DFT results

r2SCAN predicts that an In atom (bonded to 5 O; 2.80 Å from the defect) at interstitial H (charge +1; as a hydroxyl; nearest metals Ga at 2.6 Å, In at 2.8 Å, Ga at 2.9 Å, Zn at 3.0 Å and Zn at 3.4 Å) in low-density a-InGaZnO4 model with ρ = 4.75 g·cm⁻³ (remark: not checked against measurements; a learned potential made the glass; without the cell's charged background, about 0.2 eV higher per unit of positive charge; with the core hole its sign may differ) has an initial-state ΔBE(In 1s) vs. the In mean in the defect-free film of 0.01 eV and an initial-state chemical shift of the In 1s XPS binding energy from the same atom's defect-free value of 0.40 eV.
r2SCAN gives an In atom (bonded to 7 O; to 6 O without the defect; 3.97 Å from the defect) at an O vacancy holding two H (charge +2; as one H on metal and a hydroxyl; the missing O was bonded to 3 In; nearest metals In at 2.1 Å, In at 2.1 Å, In at 2.3 Å, In at 3.4 Å and In at 3.6 Å) in amorphous In-Zn oxide (In:Zn = 5:1) (remark: not checked against measurements; a learned potential made the glass; includes a lasting rearrangement of the glass; without the cell's charged background, about 0.2 eV higher per unit of positive charge; with the core hole its sign may differ) an initial-state ΔBE(In 1s) vs. the In mean in the defect-free film of 0.65 eV and an initial-state chemical shift of the In 1s XPS binding energy from the same atom's defect-free value of 0.07 eV.
r2SCAN gives an In atom (bonded to 6 O; 3.14 Å from the defect) at interstitial H (charge -1; as a hydroxyl; nearest metals Ga at 2.4 Å, In at 2.7 Å, In at 2.9 Å, Zn at 2.9 Å and In at 3.1 Å) in amorphous oxide with a metal composition of In:Ga:Zn = 2:1:1 (remark: not checked against measurements; a learned potential made the glass; the structure isn't a minimum in HSE06; it may ionize in a larger cell; metals trap two of the electrons, and in HSE06 such forms are almost never as stable as charge +1; includes a lasting rearrangement of the glass; without the cell's charged background, about 0.2 eV higher per unit of positive charge; with the core hole its sign may differ) an initial-state ΔBE(In 1s) vs. the In mean in the defect-free film of -0.10 eV and an initial-state chemical shift of the In 1s XPS binding energy from the same atom's defect-free value of -0.30 eV.
r2SCAN gives an In atom (bonded to 6 O; 3.84 Å from the defect) at interstitial H (charge +1; as a hydroxyl; nearest metals In at 2.9 Å, In at 2.9 Å, In at 2.9 Å, In at 3.1 Å and In at 3.1 Å) in am-In2O3 (remark: not checked against measurements; a learned potential made the glass; without the cell's charged background, about 0.2 eV higher per unit of positive charge; with the core hole its sign may differ) an initial-state ΔBE(In 1s) vs. the In mean in the defect-free film of 0.06 eV and an initial-state chemical shift of the In 1s XPS binding energy from the same atom's defect-free value of -0.04 eV.
r2SCAN gives an In atom (with a share of the trapped electrons; neighbours O at 2.10, 2.15, 2.17 and 2.29 Å; nearest metal Zn at 3.18 Å; 3.62 Å from the defect) at interstitial H (charge -1; as a hydroxyl; nearest metals Zn at 2.3 Å, Zn at 2.5 Å, Zn at 2.7 Å, In at 2.7 Å and In at 2.8 Å) in amorphous oxide with a metal composition of In:Ga:Zn = 4:2:3 (remark: not checked against measurements; a learned potential made the glass; it may ionize in a larger cell; metals trap two of the electrons, and in HSE06 such forms are almost never as stable as charge +1; without the cell's charged background, about 0.2 eV higher per unit of positive charge; with the core hole its sign may differ) an initial-state ΔBE(In 1s) vs. the In mean in the defect-free film of 0.32 eV and an initial-state chemical shift of the In 1s XPS binding energy from the same atom's defect-free value of 0.04 eV.
r2SCAN predicts that an In atom (bonded to 5 O; 3.96 Å from the defect) at an O vacancy holding one H (charge +1; as H on metal; the missing O was bonded to 3 In; nearest metals In at 2.0 Å, In at 2.3 Å, In at 2.4 Å, In at 3.1 Å and In at 3.6 Å) in amorphous oxide with a metal composition of In:Ga:Zn = 10:1:1 (remark: not checked against measurements; a learned potential made the glass; without the cell's charged background, about 0.2 eV higher per unit of positive charge; with the core hole its sign may differ) has an initial-state ΔBE(In 1s) vs. the In mean in the defect-free film of 0.17 eV and an initial-state chemical shift of the In 1s XPS binding energy from the same atom's defect-free value of 0.02 eV.